With PET-OMat-S (machine-learned potential), we obtain for Ti2Co3Ni2Al3 (P4mm) a bulk modulus K of 159 GPa.
Calculations on cubic CoIr3 (Pm-3m, cubic) (+2.4% (001) biaxial strain) with DFT (r2SCAN) yield a volume of 14 Å³ per atom.
With DFT (r2SCAN), we obtain for rhombohedral magnesium metagermanate (MgGeO3) (R3, rhombohedral) (ordering with R3 symmetry, 88% of pairs unlike) an energy measured from that of the R-3 ordering with an unlike-pair fraction of 25% of 72.65 meV atom⁻¹.
With DFT (r2SCAN), we obtain for orthorhombic Cu2GaAlSe4 (Aem2, orthorhombic) (+2.4% (001) biaxial strain) an elastic strain energy of 5.963 meV atom⁻¹ and a mean in-plane stress σ∥ (positive = tensile) of 1.805 GPa.